{"formula": "BiSbSTe2", "case": "2D sheet", "xc": "PW91", "ionization potential [eV]": 5.20}
{"formula": "Hf2Se3S", "case": "2D sheet, -0.8% uniaxial strain along a shortest lattice vector", "xc": "revTPSS", "ionization potential [eV]": 5.57}
{"formula": "CdSnBr6", "case": "2D sheet, on the lattice of ZnSnBr6", "xc": "DFT-PBE", "ionization potential [eV]": 7.08}
{"formula": "WMo3O12", "case": "2D sheet", "xc": "DFT (LDA)", "remark": "doubtful", "ionization potential [eV]": 8.32}